DFT results

Sb3Ga2PAs4 (space group #160) | PBE+D3(BJ) (remark: doubtful: the cells may differ in a second way, such as a distortion that only some of them made, so their differences needn't come from the stated change) | ΔEf: -0.06 eV/atom
rock-salt ZnS (space group Fm-3m) | vdW-DF-cx (remark: doubtful: it includes the strain energy of another functional's geometry) | ΔEf: -0.67 eV/atom [experiment: ZnS (sphalerite, F-43m): formation enthalpy -202.9 kJ/mol (298 K)]
Ag4Cl3Br (space group #123) | PW91 (remark: doubtful: it includes the strain energy of another functional's geometry) | ΔEf: -0.49 eV/atom
Sn6C5Ge (space group P3m1) | SevenNet-0 (machine-learned potential) (remark: doubtful: it includes the strain energy of another functional's geometry) | ΔEf: 0.75 eV/atom
AuHgPbSb2 (space group Cm) | PBEsol+D3 (remark: doubtful: it includes the strain energy of another functional's geometry) | ΔEf: 0.03 eV/atom
TiTaRu2Si4 (space group P2/m) | PBE | ΔEf: -0.51 eV/atom
ScCdInO4 (space group #160) | SevenNet-0 (machine-learned potential) | ΔEf: -2.10 eV/atom
Mn2OSe (space group #166) | r2SCAN (remark: doubtful: it includes the strain energy of another functional's geometry) | ΔEf: -1.21 eV/atom
MgCd2ZnO4 (space group #156) | PBE (remark: doubtful: it includes the strain energy of another functional's geometry) | ΔEf: -1.39 eV/atom
HgZn5STe5 (space group #156) | PBEsol | ΔEf: -0.37 eV/atom
monoclinic Cr3Se4 (space group C2/m) | PBE | ΔEf: -0.49 eV/atom
Ta2Se8I (space group I422) | PET-MAD-S 1.6 (machine-learned potential) | ΔEf: -0.62 eV/atom